First-principles data

## Sc3Rh2In3 (P-62m, #189)
r2SCAN meta-GGA results
stiffness matrix element C11: 166 GPa
stiffness matrix element C12: 76.1 GPa
stiffness matrix element C13: 78.1 GPa
stiffness matrix element C33: 116 GPa
stiffness matrix element C44: 51.0 GPa